Computed values

crystal & system & theory & remark & α_iso (static, electronic) [Å3] \\
\hline
gaseous Zr(NH2)3(NMe2) & name: triamido(dimethylamido)zirconium & ωB97M-V without VV10//ωB97X-D3(BJ) & not checked against measurements & 16.2 \\
gaseous CdF2 & name: cadmium difluoride & ωB97M-V without VV10//ωB97X-D3(BJ) & not checked against measurements & 3.84 \\
gaseous GeMe2Cl2 & name: dichlorodimethylgermane & ωB97M-V without VV10//ωB97X-D3(BJ) & not checked against measurements & 12.4 \\
gaseous TaCl4 & name: tantalum tetrachloride & ωB97M-V without VV10//ωB97X-D3(BJ) & not checked against measurements & 14.7 \\
gaseous SbClBr & name: bromochloroantimony & ωB97M-V without VV10//ωB97X-D3(BJ) & not checked against measurements & 11.6 \\
gaseous SiF3(NHtBu) & name: (tert-butylamino)trifluorosilane & ωB97M-V without VV10//ωB97X-D3(BJ) & not checked against measurements & 11.8 \\
gaseous LaOF & name: fluorooxolanthanum & ωB97M-V without VV10//ωB97X-D3(BJ) & not checked against measurements & 5.93 \\
gaseous SbCl2(SMe) & name: dichloro(methanethiolato)antimony & ωB97M-V without VV10//ωB97X-D3(BJ) & not checked against measurements & 15.3 \\
gaseous ZrCl3(NSi2H6) & name: trichloro(disilylamido)zirconium & ωB97M-V without VV10//ωB97X-D3(BJ) & not checked against measurements & 20.9 \\
gaseous PtCl2 & name: platinum dichloride & ωB97M-V without VV10//ωB97X-D3(BJ) & not checked against measurements & 10.4 \\
gaseous GeH2(CO) & name: carbonyldihydridogermanium & ωB97M-V without VV10//ωB97X-D3(BJ) & not checked against measurements & 8.22 \\
gaseous SnF(NH2)2 & name: diamidofluorotin & ωB97M-V without VV10//ωB97X-D3(BJ) & not checked against measurements & 9.67 \\
gaseous PO2Cl & name: chlorodioxophosphorus & ωB97M-V without VV10//ωB97X-D3(BJ) & not checked against measurements & 6.05 \\
gaseous Ti(NH3) & name: amminetitanium & ωB97M-V without VV10//ωB97X-D3(BJ) & not checked against measurements & 22.1 \\
gaseous Mo(cod)(CO) & name: carbonyl(1,5-cyclooctadiene)molybdenum & ωB97M-V without VV10//ωB97X-D3(BJ) & not checked against measurements & 22.4 \\
gaseous IrH2 & name: iridium dihydride & ωB97M-V without VV10//ωB97X-D3(BJ) & not checked against measurements & 5.78 \\